Computed values

At the Boltzmann equation in PET-OMat, on a structure that the potential relaxed and DFT didn't level, MgTb4As4Te [I-4, #82] (temperature: 300) shows a MLIP-predicted mean relative line width of the phonon modes at 300 K from the Peierls-Boltzmann equation of 1.04 %, an off-diagonal fraction κ_OD/κ_L at 300 K (phonon Boltzmann transport, MLFF) of 8.82 %, a proportion of heat-carrying phonon scattering due to 4-phonon interactions at 300 K (Peierls-Boltzmann equation, machine-learning force field) of 5.0 % and a MLIP-BTE mean free path Λ_50 at 50% thermal conductivity accumulation at 300 K of 75.4 nm. At the r2SCAN+DMFT at 600 K with a fixed double counting, paramagnetic, with an assumed rate for phonons level, KBa3Mn6Ga2As8 [P-3m1] (double counting: fixed, bands: r2scan, kelvin: 600) shows a DMFT resistivity at 600 K of 889 micro-ohm cm and a paramagnetic DMFT Seebeck coefficient at 600 K of -82 uV/K.